A neutral missing Cd atom (site 3 of 4) in Cd6S5Se (Pmmm) (24-atom cell, from the pure elements) was studied in SevenNet-0 (machine-learned potential), where its E_f equals 1.77 eV.
A neutral missing Au atom in Mg2Au2Ag (P4/mbm) (30-atom cell, from the pure elements) was studied in PET-OMat-S (machine-learned potential), where its E_f equals 0.96 eV.
Within MS-B86bl, neutral antisite Ag on the Au sublattice in Pd5Au2Ag (Pbam) (32-atom cell, from the pure elements) (remark: doubtful: it includes the strain energy of another functional's geometry) is found to have an E_f of 0.17 eV.
Within DFT (PBEsol), a neutral Nb-on-Si antisite in Nb5Fe4Si4 (I4/m) (26-atom cell, from the pure elements) is found to have an E_f of 4.40 eV.
A neutral missing Sn atom (4-fold site) in Ag6Sn5 (C2/m) (33-atom cell, Ag-rich) was studied in PET-OMAD-S (machine-learned potential), where its E_f equals 0.75 eV.
A neutral Al vacancy (12-fold site) in YPdAl5 (P4/mmm) (28-atom cell, from the pure elements) was studied in mBEEF (remark: doubtful: it includes the strain energy of another functional's geometry), where its E_f equals 1.49 eV.
Within PET-MAD-S 1.6 (machine-learned potential), a neutral missing Ir atom (site 3 of 4) in Sr3YIr8 (Cm) (36-atom cell, from the pure elements) is found to have an E_f of 1.72 eV.
A neutral missing P atom (site 2 of 4) in In2GaP2As (Pm) (24-atom cell, from the pure elements) was studied in MS-PBEl (remark: doubtful: it includes the strain energy of another functional's geometry), where its E_f equals 2.51 eV.
Within DFT (PBEsol), a neutral Ti-on-Ir antisite (14-fold site) in Ti2FeIr2PdAl2 (P-4m2) (32-atom cell, from the pure elements) is found to have an E_f of 1.76 eV.
A neutral missing In atom in ZrCoZnIn (F-43m) (32-atom cell, from the pure elements) was studied in MACE-MPA-0 (machine-learned potential), where its E_f equals 0.48 eV.
Within hybrid DFT (HSE06), a neutral missing Sn atom (site 2 of 3) in In2Sn3S7 (P21/m) (48-atom cell, from the pure elements) is found to have an E_f of 1.25 eV.
A neutral interstitial F atom in WTi3O8 (Pmm2) (24-atom cell, from the pure elements) was studied in r2SCAN+rVV10 (remark: doubtful: it includes the strain energy of another functional's geometry), where its E_f equals -3.86 eV.